Simulation summary

Formula; System; Method; Remark; CN_eff(Be); Maximum beryllium offset with respect to its site in the ideal structure [Å]; Maximum oxygen offset with respect to its site in the ideal structure [Å]
rock-salt MgO with 1 Be for Mg in 16 formula units; (111) film at 0% biaxial strain, space group R3m; r2SCAN+rVV10; not checked against measurements; 3; 0.58; 0.15